DFT results

[HSE06] rhombohedral molybdenum trichloride (MoCl3) in R-3c, No. 167: lowest Γ-point phonon frequency excluding acoustic modes (imaginary reported as negative) = 111.9 cm⁻¹
[r²SCAN] rhombohedral Sc2BiAsO6 in R3m, No. 160: lowest Γ-point phonon frequency excluding acoustic modes (imaginary reported as negative) = 57.50 cm⁻¹, average ε∞ = 4.183, orientationally averaged refractive index in the long-wavelength limit = 2.045